rev-vdW-DF2 run on Si(001)-(2×1) surface covered with adsorbed hydrogen, band of the Ge-H stretch of GeH2 bonded to two Si (the higher in wavenumber of 2 such; one mode per cell) at the reacting site before the step H* + H* → H2(g) (with both atoms from the first of two neighbouring top atoms that aren't dimerised (SiH-H and GeH-H); each site atom also has an outer H), cell area 2.4 nm² finished: average length of the stretching bonds = 1.544 Å
rev-vdW-DF2 run on amorphous SiO2 surface with 4.1 OH groups per nm², band of the symmetric C-H stretch of CH3 bonded to Si (2 modes per cell) at the reacting site after the step O-H* + SiMe3Cl → O-SiMe2Cl* + CH4, cell area 1.5 nm² (remark: one small patch, and a learned potential made the glass; the product may have lower forms) finished: average length of the stretching bonds = 1.102 Å